First-principles data

diamond C(111):H surface (one H per top-layer C), band of the symmetric N-C stretch of CH3 bonded to N (mixed with the motion of the slab's own bonds; 4 modes per cell) at the reacting site after the step C-H* + Hf(NMe2)4 → C-Hf(NMe2)3* + HNMe2, 0.9 nm² cell | rev-vdW-DF2 (remark: the product may have lower forms) | mean length of the stretching bonds 1.455 Å
hydroxylated α-Al2O3(1-102) surface with 4.1 terminal and 4.1 bridging OH groups per nm², band of the Al-O stretch of O bonded to three Al and Hf (mixed with the Al-O stretch of OH bonded to Al; one mode per cell) at the reacting site after the step O-H* + HfCl4 → O-HfCl3* + HCl, 1.2 nm² cell | DFT-PBEsol (remark: the product may have lower forms) | mean length of the stretching bonds 1.881 Å